Simulation summary

LDA predicts that an NbOI2-type monolayer of NbOBr2 (at +2% biaxial strain, relaxed from a polar start) (remark: the same calculation in r2SCAN+rVV10 missed its lab check) has a polar displacement of the metals along the metal-oxygen chain axis of 0.123 Å.